DFT results

compound; space group; case; method; remark; result
amorphous In-Ga-Zn oxide (In:Ga:Zn = 5:1:6); -; "O atom (bonded to 2 In and 2 Zn; 2.74 Å from the defect) at an O vacancy (charge +2; the missing O was bonded to 1 In, 1 Ga and 2 Zn; nearest metals Zn at 2.0 Å, Ga at 2.1 Å, In at 2.3 Å, Zn at 2.8 Å and Zn at 3.0 Å)"; r²SCAN; "not checked against measurements; a learned potential made the glass; without the cell's charged background, about 0.2 eV higher per unit of positive charge; with the core hole its sign may differ"; "O 1s binding energy shift without final-state effects, relative to the O average in the defect-free film 0.19 eV; ΔEB(O 1s, initial state) with respect to the same site in the defect-free cell 0.53 eV"
Pd2Si; P-62m; free-standing 0.9 nm thick (0001) film, 5 atomic layers, both faces Pd/Si-terminated and cut 1.75 Å above the next Pd/Si layer; r²SCAN; -; g(EF), electronic density of states per atom at the Fermi level 0.166 states/(eV atom)
aqueous speciation reaction [TaCl(OH)4(H2O)] + Cl⁻ + H⁺ = [TaCl2(OH)3(H2O)] + H2O; -; -; PBE0-D3(BJ)/SMD//B3LYP-D4 with 12 explicit outer waters; not checked against measurements, and ωB97M-V/SMD's mean absolute error on binding constants is 1.8 log units; log K value for the reaction at 25 °C -4.5
silicon (100)-(2×1) with a single bromine on each dimer atom; -; "etch step (*Si)SiBr3 + *Si-Br → *Si-*Si + SiBr4(g), where the two that stay were already bonded before the step (SiBr4 leaving, with a neighbour's Br; once the site has reacted with 2 HBr), surface unit cell of 1.18 nm²"; r2SCAN+rVV10; "this method missed its lab check on desorption; includes the strain of a crowded layer"; "reaction energy with the separated products as the final state 0.54 eV; desorption energy of the product molecule 0.56 eV"
wurtzite ZnO; P63mc; Cr on Zn's site, charge +2, spin 1, about C3v symmetry, nucleus: Cr with 4 O at 1.78 to 1.79 Å, part of the defect and with the most spin; HSE; "transition-metal guests' couplings missed their lab check; the orbital term is left out, and may be large"; "⁵³Cr hyperfine tensor eigenvalue with the smallest absolute value 19.9 MHz; ⁵³Cr A-tensor principal component of second-largest magnitude 24.4 MHz; ⁵³Cr principal hyperfine coupling constant (largest in magnitude) 24.4 MHz; core contribution to the hyperfine constant A_iso(⁵³Cr) 52.4 MHz"
neutral hydrolysis of the Si–C bond of the SiC or SiCO model cluster SiF3-CH(SiH3)2 in water; -; extra explicit H2O: 3, medium: pure water, mechanism: associative; r2SCAN-D4/SMD//B3LYP-D4; this method missed its lab check; "ΔG(separated reactants → reactant complex) at 25 °C 19.0 kJ mol⁻¹; Gibbs energy of the first transition state relative to the separated reactants (2 Si-O bonds form, 25 °C) 68.5 kJ/mol; ΔGIM relative to the sum of the isolated reactants (adduct intermediate, T = 25 °C) 35.2 kJ mol⁻¹; Gibbs free energy of TS2 (Si–C bond cleavage with H transfer) relative to the separated reactants at 25 °C 127.5 kJ mol⁻¹; Gibbs free energy change from the separated reactants to the product complex at 25 °C -61.3 kJ mol⁻¹"
zincblende Si0.5Ge0.5; F-43m, No. 216; iron at an interstitial site, an ordered alloy, charge +1, spin 3/2, about C3v symmetry, nucleus: Si with 4 Ge at 2.40 Å, 4.65 Å from the atom with the most spin, mean of 3 alike; PBEsol on HSE06 geometries; -; site spin magnetisation (Voronoi-cell integration) 0.009 electrons
CH2CCHC(a) → CHCCHC(a) + H(a) on the Ir(111) facet; -; -; optB88-vdW//rev-vdW-DF2; the same calculation in rev-vdW-DF2 missed its lab check; intrinsic activation energy of the surface step, from the adsorbed reactant 1.10 eV
the reactant complex of the gas-phase abstraction AlCl3 + H → AlCl2 + HCl; -; doublet; PW6B95-D3(BJ)//ωB97X-D3(BJ); not checked against measurements; ΔH_298 with respect to the isolated reactants -15.0 kJ mol⁻¹
gas-phase ion-pair formation e⁻ + GeCl3(OiPr) → GeCl3⁻ + OiPr⁺ (rearranged) + e⁻; -; -; r2SCAN-D4//ωB97X-D3(BJ); not checked against measurements; thermochemical threshold at 0 K 5.42 eV
baddeleyite-type HfO2; -; substitutional mercury on the hafnium site, net magnetization 1 μB (q = -3), 0 μB (q = -4), metastable geometry for q = -3; r²SCAN; "one charge is never the lowest (negative U); it has rearranged away from the named sites; such energies were too low in their lab check"; "vertical emission energy for radiative electron capture at charge state -3 0.09 eV; E_abs for electron photoemission to the conduction band from q = -4 (vertical) 2.76 eV"
a-InGaZnO4 (low density, 5.53 g/cc); -; "O atom (of a hydroxyl; neighbours In at 2.13 Å (which has 6 O), In at 2.13 Å (5 O); H at 0.972 Å; 0.97 Å from the defect) at interstitial H (charge +1; as a hydroxyl; nearest metals In at 2.6 Å, In at 2.7 Å, Zn at 2.8 Å, Zn at 3.0 Å and In at 3.1 Å)"; HSE06 on r2SCAN geometries; "such values missed their lab check; a learned potential made the glass"; "¹⁷O quadrupolar coupling constant C_Q -6.57 MHz; asymmetry parameter of the nuclear quadrupole interaction 0.85"
beta-Ga2O3; C2/m, No. 12; tin–carbon complex (Sn_{Ga}–C_{O}), charge -1, at a 4-fold site of O and a 6-fold site of Ga, C1 symmetry, local vibrational mode: the only one, mainly a stretch of Ga-C; r²SCAN; its lab check passed, but had no case like this; change in harmonic wavenumber when the defect's carbon-12 atom is replaced by carbon-13 -31.8 cm-1
amorphous In-Ga-Zn-O (In:Ga:Zn = 3:1:1); -; "O atom (neighbours Ga at 1.83 Å (which has 4 O), Zn at 2.02 Å (4 O), In at 2.22 Å (5 O), In at 2.41 Å (6 O); 3.08 Å from the defect) at an O vacancy (charge +2; the missing O was bonded to 2 In, 1 Ga and 1 Zn; nearest metals Zn at 2.1 Å, In at 2.5 Å, In at 2.5 Å, Ga at 2.7 Å and In at 3.5 Å), broadening of 1 eV, energy axis shifted so the ZnO peak matches experiment"; LAK with a full core hole on r2SCAN geometries; "such values missed their lab check; a learned potential made the glass; includes a lasting rearrangement of the glass"; "O K-edge XANES onset energy at σ = 0.25 Mb 532.07 eV; spectral centroid Ec of the oxygen K-edge absorption in the range 528 to 548 eV 538.35 eV; E_peak (O K-edge XAS, peak 1 of 2) 534.7 eV; O K-edge NEXAFS peak energy (2nd peak out of 2) 541.8 eV"
clean C54-TiSi2(001); -; reaction Ru(cymene)(chd) → Ru(chd)* + cymene* (Ru(cymene)(chd) = (1,3-cyclohexadiene)(p-cymene)ruthenium), cell footprint 1.57 nm², gas pressure set to 10 Pa; transition-state theory on r2SCAN+rVV10; "this method missed its lab check on sticking probabilities; a higher saddle may lie on the way; a lower path may exist; other bonds change too; the adsorbed molecule has a nearly broken bond; the saddle covers only part of the step; the saddle may be that of another motion; the slab has a lower form; with estimated vibrations"; "log10(A / s⁻¹) for the reaction from the adsorbed state at 250 °C 13.1; log k (base 10, k in s⁻¹) for the surface reaction from the adsorbed state at 250 °C 4.7"
the reaction AlClI* → AlCl* + I* on Al/Rh-terminated RhAl(110); -; -; harmonic transition-state theory on rev-vdW-DF2; "this method missed its lab check on barriers; a pose with a barely broken bond is lower; DFT didn't follow the whole path"; "decadic logarithm of the forward rate coefficient in s⁻¹ at 200 °C 12.0; decadic logarithm of the forward rate coefficient in s⁻¹ at 300 °C 12.0; decadic logarithm of the forward rate coefficient in s⁻¹ at 400 °C 12.1"